DFT results

Nb3GaC [Cmcm] | isotropic Eliashberg theory in r2SCAN | superconducting critical temperature T_c from the isotropic Eliashberg equations: 1.7 K
Cd4BeSe5 [I-4] | AMSET without the carriers' screening of phonons (r2SCAN's bands fitted to HSE06's, with spin-orbit coupling) | μ_e (AMSET, 900 K): 72 cm² V⁻¹ s⁻¹ | n-type PF_max at 900 K calculated with AMSET: 4.4 μW/(cm K²) | Seebeck coefficient calculated with AMSET at 900 K and an electron concentration of 10¹⁹ cm⁻³: -203 μV/K | maximum n-type thermoelectric figure of merit at 900 K for an assumed κ_L: 0.32 | AMSET electron mobility along the second-best axis at 900 K: 72 cm² V⁻¹ s⁻¹ | Fröhlich scattering rate for electrons in the pristine material at 900 K: 142.6 per ps
Mg4ZnSe5 [Cmc21] | HSE06 hybrid DFT | calculated bandgap: 3.43 eV
AlOSc3 [Pm-3m, #221] | isotropic Eliashberg theory in PBEsol | superconducting critical temperature T_c from the isotropic Eliashberg equations: 0.0 K
HfN3Y2 [Immm, #71] | r2SCAN meta-GGA | net spin moment: 0.00 μB per atom
rock-salt VC [Fm-3m], (100) surface | r2SCAN meta-GGA | workfunction: 4.28 eV; vs measured: VC (Fm-3m): work function 3.85 eV (298 K)
(11-22) BiGaO6Te surface [P312, #149] | r2SCAN meta-GGA | surface energy γ: 0.93 J m⁻²
A15 SbTa3 | r2SCAN meta-GGA | calculated density: 15.08 g/cm3 | formation energy with respect to competing phases: -7 meV atom⁻¹ | energy of cohesion: 6.77 eV atom⁻¹ | density of states at the Fermi energy: 0.30 per eV per atom
HO5PbVZn [Pnma, #62] | r2SCAN+U | net spin moment: 0.00 μB per atom
Bi2O5Rb2 [P4/mmm, #123] | r2SCAN+rVV10 | V/N: 18.0 Å^3/atom
CuIn2PSe2 [I-4m2], temperature: 300 | HSE06 hybrid DFT | lattice thermal conductivity along the most conductive direction at 300 K from the Boltzmann transport equation with HSE06: 8.73 W/mK | Tr(κ_L)/3 of the isotope-pure crystal at 300 K from the phonon Boltzmann equation with HSE06: 7.90 W/mK | four-phonon scattering rate normalized to the total rate for heat-carrying phonons at 300 K (BTE at the HSE06 level): 18.9 % | Λ_50 at 300 K (phonon BTE, HSE06): 277.8 nm | lattice thermal conductivity κ_a at 300 K (Boltzmann transport, HSE06 hybrid functional): 8.73 W/mK | lattice thermal conductivity along the b axis at 300 K from the Boltzmann transport equation with HSE06: 8.73 W/mK
CaN2Ta [R-3m, #166] | r2SCAN+DMFT at 600 K with no U on the anions | DMFT optical conductivity integrated up to 0.5 eV, normalized to the band-structure value: 97 % | T_vis of a 10 nm film from DMFT: 61.8 % | solar absorptivity of the planar metal surface from dynamical mean-field theory: 50 % | absorption coefficient at a wavelength of 633 nm from dynamical mean-field theory: 32.9 per μm | DMFT-calculated reflectivity R at λ = 633 nm: 37 % | calculated paramagnetic-state gap in the dynamical mean-field theory calculation of optical properties: 0.0 eV
Cs3BAsP [Cc], pair: As P | a learned potential, in random cells that it relaxed and DFT didn't | ordering energy from a machine-learning potential, with cells relaxed by the potential rather than by DFT: 1 meV atom⁻¹
S5Sc4Se [C2/m, #12] | strained cells' stresses (r2SCAN) | longitudinal elastic constant c_l (input to AMSET): 103 GPa
Al2La3Pd6 [Im-3m, #229] | r2SCAN meta-GGA | net spin moment: 0.12 μB per atom
As4CdGa4Se [R3m, #160] | r2SCAN meta-GGA | largest eigenvalue of κ_lat (r2SCAN, phonon BTE, T = 300 K): 14.52 W/mK